We ran rev-vdW-DF2 on an ordered monolayer of the sulfonic acid C12H26O3S (R-SO3H → RSO3* + ½ H2, R = dodecyl) on bare Pt(111) substrate (3.75 molecules/nm², 1 per cell) (remark: not checked against measurements) and found that its reaction energy per molecule (from the uncoated surface and the gas, negative if favourable) is -1.40 eV, its reaction energy per area (from the uncoated surface and the gas, negative if favourable) is -5.3 eV/nm² and its work function of the uncoated surface is 5.99 eV.